With r²SCAN+rVV10 shifted to the HSE06 gap, we obtain for C<sub>16</sub>H<sub>23</sub>N<sub>3</sub>O<sub>6</sub> (P1, triclinic) a RI at 589 nm (vibration direction 51° from a) of 1.56, a n (λ = 589 nm, E at 45° to b) of 1.76 and a refractive index n for 589 nm light polarised at 35° to the c axis of 2.04.
With r²SCAN+rVV10 shifted to the HSE06 gap, we obtain for GdRb<sub>5</sub>O<sub>4</sub> (Pmmn, orthorhombic) a n (E ∥ a, λ = 589 nm) of 1.76, a refractive index n<sub>b</sub> at 589 nm of 1.76 and a n (E ∥ c, λ = 589 nm) of 1.73.
With r²SCAN+rVV10 shifted to the HSE06 gap, we obtain for Ac<sub>2</sub>ONBr (I-4m2, tetragonal) an ordinary index n<sub>o</sub> at 589 nm (E ⊥ c) of 2.36 and a n (E ∥ c, λ = 589 nm) of 2.27.
With r²SCAN+U shifted to the HSE06 gap, we obtain for Fe(NH3)2PO4 (P21/c) a n(589 nm, E ⊥ ab) of 1.72, a refractive index n<sub>b</sub> at 589 nm of 1.72 and a n (E ∥ a, λ = 589 nm) of 1.77.
Calculations on BiSrO<sub>2</sub>Cl (Cmcm, orthorhombic) with r²SCAN shifted to the HSE06 gap yield a n (E ∥ a, λ = 589 nm) of 2.05, a refractive index n<sub>b</sub> at 589 nm of 1.97 and a n (E ∥ c, λ = 589 nm) of 2.09.
With r²SCAN+U shifted to the HSE06 gap, we obtain for CrCuF<sub>5</sub> (C2/m, monoclinic) a refractive index at 589 nm for light polarized nearly perpendicular to the ab plane of 1.49, a refractive index n<sub>b</sub> at 589 nm of 1.57 and a RI at 589 nm (vibration direction 9° from a) of 1.61.
Calculations on C6H10N2Na2O10S2Zn (P21/c) with r²SCAN+rVV10 shifted to the HSE06 gap yield a refractive index n<sub>b</sub> at 589 nm of 1.56, a RI at 589 nm (vibration direction 46° from a) of 1.59 and a refractive index n for 589 nm light polarised at 38° to the c axis of 1.65.
Calculations on CuBiO<sub>2</sub> (P6<sub>3</sub>/mmc, hexagonal) with r²SCAN shifted to the HSE06 gap yield an ordinary index n<sub>o</sub> at 589 nm (E ⊥ c) of 2.59 and a n (E ∥ c, λ = 589 nm) of 2.36.